amorphous InGaZnO4, O atom (bonded to 2 In and 2 Ga; 3.22 Å from the defect) at interstitial H (charge +1; as a hydroxyl; nearest metals Zn at 2.2 Å, In at 2.6 Å, Ga at 2.7 Å, In at 2.8 Å and Ga at 2.9 Å); LAK on r2SCAN geometries (remark: such values missed their lab check; a learned potential made the glass); quadrupole coupling C_Q of ¹⁷O: 3.03 MHz